compound, symmetry, theory, remark, electron effective mass [mₑ]
MgBe2ZnSe2S2, P2, DFT-r2SCAN, -, 0.39
AgSb3O6, P2/m, DFT-HSE06, -, 0.62
Cs2Sb2STe3, P1, DFT-PBEsol, -, 0.49
Zr2SSe3, P-3m1, rVV10, -, 0.46
GeBiTe3, R-3, r2SCAN+D3(BJ), -, 0.12
FrNa2I2Br, Cm, DFT-PBEsol, -, 0.30
Ga2S5, C2/m, r2SCAN+D3(BJ), -, 0.35
Ga5P3As2, Cm, AK13, doubtful, 0.26
CsInS2, I4/mcm, DFT-HSE06, -, 0.31
LiLu2NbO6, R3, TASK, doubtful, 4.39
SrCa3S4, Cmmm, WC, doubtful, 0.41
CaIn2PbIBr5, P1, DFT-r2SCAN, -, 0.88
RbIn2ClBr2, I4/mmm, DFT-r2SCAN, -, 0.42
Rb3AuBr2, Immm, DFT-PBEsol, doubtful, 0.63
BaCa3Se4, P4/mmm, SG4, -, 0.38
Li2ThGeSe2S2, P2/m, DFT-PBEsol, -, 0.61